crystal; symmetry; theory; result
CoAuAgIn; I4̄m2; GGA-PBEsol; "density of states within about 0.4 eV of the Fermi level 0.789 states/eV per atom; largest spin moment on one atom 1.231 μB"
CaMgAl₂O₅; Cm; GGA-PBEsol; theoretical band gap 3.15 eV